Computed values

Li2ZnSnSe4 (Pc), Na substituting for Li (site 1 of 2), 1 in 8 by DFT-r2SCAN -> substitution energy E_sub 0.32 eV
tetragonal BiSbU (P4/nmm, No. 129), Ag_Bi, on 1 of 8 sublattice sites by MACE-MPA-0 (machine-learned potential) -> substitution energy E_sub 0.48 eV
trigonal Ir2NiSc3 (P-3m1, No. 164), Co_Ir (site 2 of 3), on 1 of 12 sublattice sites by DFT-HSE06 -> substitution energy E_sub 2.03 eV
monoclinic La3Pd5Si (C2/m, No. 12), Ag_Pd (12-fold site), on 1 of 20 sublattice sites by MS-B86bl (remark: doubtful: it includes the strain energy of another functional's geometry) -> substitution energy E_sub 0.94 eV
orthorhombic Cu3Ga4InO8 (Pmm2, No. 25), Pb_Ga (site 1 of 2), on 1 of 8 sublattice sites by DFT-HSE06 -> substitution energy E_sub 4.91 eV
La2SnI2 (R-3m), Sr substituting for La, 1 in 14 by optPBE-vdW (remark: doubtful: it includes the strain energy of another functional's geometry) -> substitution energy E_sub 0.41 eV
trigonal PdSn2Zr6 (P31m, No. 157), In_Sn, on 1 of 6 sublattice sites by r2SCAN+SOC (remark: doubtful: it includes the strain energy of another functional's geometry) -> substitution energy E_sub 0.71 eV
LaGa2Si2 (P-3m1), As substituting for Si, 1 in 18 by DFT (LDA) (remark: doubtful: it includes the strain energy of another functional's geometry) -> substitution energy E_sub -0.71 eV
monoclinic ordered Rb1.5K0.5ZnGe (Pm, No. 6), Sr_Rb (site 3 of 3), on 1 of 12 sublattice sites by DFT-r2SCAN -> substitution energy E_sub 0.02 eV
cubic potassium metatantalate, Cl_O, on 1 of 24 sublattice sites by MACE-MPA-0 (machine-learned potential) -> substitution energy E_sub 3.08 eV
monoclinic Ag2SeO3 (silver(I) selenite) (P21/c, No. 14), Ga_Se, on 1 of 8 sublattice sites by DFT-HSE06 -> substitution energy E_sub 0.22 eV
tetragonal AgH4NS4W (I-4, No. 82), Si_N, on 1 of 4 sublattice sites by rev-vdW-DF2 -> substitution energy E_sub 3.45 eV